Calculated properties

r2SCAN meta-GGA gives orthorhombic ZnGeN2 (Pna21) an enthalpy of formation of -0.3 eV per atom.
r2SCAN meta-GGA gives Hf3Al4C6 (R-3m) an enthalpy of formation of -0.6 eV per atom.
r2SCAN meta-GGA gives a random mixed crystal of PdSn0.5Si0.5 (#62) an enthalpy of formation of -0.5 eV per atom.
r2SCAN meta-GGA gives a random alloy of Al4C1.875Si1.125 (P1) (remark: The cell didn't keep the structure that is given, since its atoms moved up to 1.7 Å from their sites and it was strained by 4%, so its values are those of a distorted form) an enthalpy of formation of 0.1 eV per atom.
r2SCAN+U predicts that a random mixed crystal of SrCo0.5Mo0.5O3 (#221) has an enthalpy of formation of -2.4 eV per atom.
r2SCAN+U predicts that orthorhombic strontium titanium oxide (Sr4Ti4O11) (#38) has an enthalpy of formation of -3.3 eV per atom.
r2SCAN+U predicts that a random mixed crystal of BiAl0.375Fe0.625O3 (#161) has an enthalpy of formation of -1.8 eV per atom.
r2SCAN meta-GGA gives HfRhGa (P-62m) an enthalpy of formation of -0.9 eV per atom.
r2SCAN meta-GGA predicts that triclinic barium niobium oxide (Ba6Nb2O11) (#1) has an enthalpy of formation of -3.1 eV per atom.
When Y2WO6 (P2/c) is measured, the formation enthalpy is -2929 kJ/mol. r2SCAN meta-GGA gives monoclinic yttrium oxytungstate an enthalpy of formation of -3.3 eV per atom.
r2SCAN meta-GGA predicts that a random mixed crystal of YGa0.767Ge0.233 (#63) has an enthalpy of formation of -0.8 eV per atom.
r2SCAN meta-GGA gives a random mixed crystal of CoZr0.267Ga0.733 (#221) an enthalpy of formation of -0.2 eV per atom.
r2SCAN meta-GGA predicts that tetragonal Ba3Sc2Cr2As2O5 (#139) has an enthalpy of formation of -2.5 eV per atom.
r2SCAN meta-GGA gives triclinic copper molybdenum oxide (Cu3Mo2O9) (#2) an enthalpy of formation of -1.5 eV per atom.
r2SCAN+rVV10 predicts that Pt2AsTe (R3m) has an enthalpy of formation of -0.3 eV per atom.
r2SCAN meta-GGA gives a random mixed crystal of Y2O2.938Se0.062 (#206) an enthalpy of formation of -3.8 eV per atom.
r2SCAN meta-GGA gives C1b MnPtSb an enthalpy of formation of -0.6 eV per atom.
r2SCAN+rVV10 predicts that a random mixed crystal of SnTe0.5Se0.5 (#62) has an enthalpy of formation of -0.4 eV per atom.
r2SCAN+rVV10 gives trigonal Ta2CSeS (#156) an enthalpy of formation of -1.0 eV per atom.
r2SCAN+U predicts that a random mixed crystal of Ni2Si0.125Ge0.875O4 (#227) has an enthalpy of formation of -1.6 eV per atom.
r2SCAN meta-GGA predicts that Ba4Y2Cu6O13 (Pmmm) has an enthalpy of formation of -2.1 eV per atom.
r2SCAN meta-GGA gives a random mixed crystal of Ir0.367Ga0.633N (#186) (remark: Its Ir was calculated without spin, though such an ion may have a moment. In our three tests the state with spin was the lower, so these values may be a wrong state's) an enthalpy of formation of 0.0 eV per atom.
r2SCAN meta-GGA predicts that a random mixed crystal of W0.75Mo0.25O3 (#14) has an enthalpy of formation of -2.2 eV per atom.
r2SCAN meta-GGA predicts that a random mixed crystal of ZrSi1.5Ge0.5 (#63) has an enthalpy of formation of -0.6 eV per atom.